{"compound": "amorphous InGaZnO4 of low density (5.53 g/cm³)", "system": "O atom (bonded to 1 In and 2 Ga at 1.84 to 2.09 Å), defect-free, quenched sample 6", "method": "r2SCAN with semicore states", "remark": "such values missed their lab check; a learned potential made the glass", "¹⁷O quadrupolar coupling constant C_Q [MHz]": 5.65}